Simulation summary

compound  functional  interface dipole [eV]
SrF2(110) (Fm-3m)/ZnGa2O4(100) (Fd-3m) junction, fit 2  r2SCAN+rVV10  -2.23
ZnS(111)B (F-43m)/SnS2(0001) (P-3m1) junction, fit 2  r2SCAN+rVV10  -0.0121